DFT results

[rev-vdW-DF2] TiHf4C5(100) surface [I4/m, #87], film thickness 3.6 Å: work function = 3.90 eV
[AM05] Mo2NbSe4Te2, Bi replacing Mo (BiMo) (next to 6 Se) in a sheet, 1-in-6 replacement: work function = 5.16 eV
[optPBE-vdW] RhLaGe(001) surface [C2/m, #12], film thickness 20.7 Å: work function = 2.87 eV
[vdW-DF-cx] W2VGe3Si3(110) surface [I4mm, #107], film thickness 9.1 Å: work function = 4.43 eV